DFT results

- Ba2 N1 Ni2 Sb2 (C2/m): DFT (r2SCAN) second-order elastic constant C<sub>46</sub> 4.8 GPa
- Ru1 Si2 Y1 (P2<sub>1</sub>/m): DFT (r2SCAN) second-order elastic constant C<sub>11</sub> 257 GPa, second-order elastic constant C<sub>12</sub> 108 GPa, second-order elastic constant C<sub>13</sub> 75.6 GPa, second-order elastic constant C<sub>22</sub> 187 GPa, second-order elastic constant C<sub>23</sub> 98.0 GPa, second-order elastic constant C<sub>33</sub> 257 GPa
- Ag7 Al1 F12 (P-1): DFT (r2SCAN) second-order elastic constant C<sub>11</sub> 81.7 GPa, second-order elastic constant C<sub>12</sub> 59.8 GPa, second-order elastic constant C<sub>13</sub> 48.7 GPa, second-order elastic constant C<sub>22</sub> 94.4 GPa, second-order elastic constant C<sub>23</sub> 49.1 GPa, second-order elastic constant C<sub>33</sub> 61.1 GPa
- Ir3 Mg2 Ta1 (Cmmm): DFT (r2SCAN) second-order elastic constant C<sub>44</sub> 121 GPa, second-order elastic constant C<sub>55</sub> 121 GPa, second-order elastic constant C<sub>66</sub> 60.6 GPa
- Eu1 Fe2 Si2 (I4/mmm): DFT (r2SCAN) second-order elastic constant C<sub>11</sub> 151 GPa, second-order elastic constant C<sub>12</sub> 60.1 GPa, second-order elastic constant C<sub>13</sub> 58.0 GPa, second-order elastic constant C<sub>33</sub> 162 GPa, second-order elastic constant C<sub>44</sub> 82.2 GPa, second-order elastic constant C<sub>66</sub> 72.8 GPa
- Cu1 O8 P2 Zn2 (P-1): DFT (r2SCAN) second-order elastic constant C<sub>44</sub> 49.6 GPa, second-order elastic constant C<sub>55</sub> 41.7 GPa, second-order elastic constant C<sub>66</sub> 62.8 GPa, second-order elastic constant C<sub>14</sub> -17.7 GPa, second-order elastic constant C<sub>15</sub> 27.5 GPa, second-order elastic constant C<sub>16</sub> -3.6 GPa
- Au1 O1 Y3 (Cmcm): DFT (r2SCAN) second-order elastic constant C<sub>44</sub> 36.3 GPa, second-order elastic constant C<sub>55</sub> 56.1 GPa, second-order elastic constant C<sub>66</sub> 48.8 GPa
- Cu2CdSiSeS3 (Cm): DFT (r2SCAN) second-order elastic constant C<sub>44</sub> 40.7 GPa, second-order elastic constant C<sub>55</sub> 39.4 GPa, second-order elastic constant C<sub>66</sub> 18.8 GPa, second-order elastic constant C<sub>15</sub> -0.9 GPa, second-order elastic constant C<sub>25</sub> 0.1 GPa, second-order elastic constant C<sub>35</sub> -0.3 GPa
- C1 Ca2 Co2 Si1 (Immm): DFT (r2SCAN) second-order elastic constant C<sub>44</sub> 15.8 GPa, second-order elastic constant C<sub>55</sub> 30.6 GPa, second-order elastic constant C<sub>66</sub> 59.7 GPa
- Al3 Mo2 V2 (R-3m): DFT (r2SCAN) second-order elastic constant C<sub>11</sub> 287 GPa, second-order elastic constant C<sub>12</sub> 135 GPa, second-order elastic constant C<sub>13</sub> 133 GPa, second-order elastic constant C<sub>33</sub> 260 GPa, second-order elastic constant C<sub>44</sub> 69.7 GPa, second-order elastic constant C<sub>14</sub> 41.1 GPa
- Pt4AlSi3 (Pm): DFT (r2SCAN) second-order elastic constant C<sub>44</sub> 108 GPa, second-order elastic constant C<sub>55</sub> 104 GPa, second-order elastic constant C<sub>66</sub> 63.1 GPa, second-order elastic constant C<sub>15</sub> 5.0 GPa, second-order elastic constant C<sub>25</sub> 2.7 GPa, second-order elastic constant C<sub>35</sub> -0.1 GPa
- La1 O8 P2 V1 (C2): r2SCAN+U second-order elastic constant C<sub>46</sub> -10.1 GPa